## CuNi14As (Amm2, #38)
r2SCAN results
calculated bandgap energy: 0.00 eV

## NpLi2NaI6 (R3, #146)
r2SCAN+rVV10 results
calculated bandgap energy: 1.85 eV

## CaRhPt2B (P4/mmm)
r2SCAN results
CIELAB lightness L*: 83
CIELAB a*: -3
b* coordinate in CIELAB colour space: 1
CIELAB chroma: 4

## Mg3SnTe4 (I-42m)
r2SCAN+rVV10 results
average atomic basin volume of magnesium from Bader analysis: 7.7 Å³
average atomic basin volume of tin from Bader analysis: 33.5 Å³
average atomic basin volume of tellurium from Bader analysis: 58.0 Å³